With r²SCAN+SOC + Boltzmann transport, we obtain for TiRuP (space group P-62m) (remark: the same calculation in r2SCAN missed its lab check; the lattice has imaginary phonons at 295 K in one or more functionals; the mean free path is too short for Boltzmann transport to be reliable) a phonon-limited electrical resistivity along a at 373 K of 1280 micro-ohm cm, a ρph along the c axis at 373 K of 305 micro-ohm cm and a direction-averaged phonon-limited resistivity at 373 K of 620 micro-ohm cm.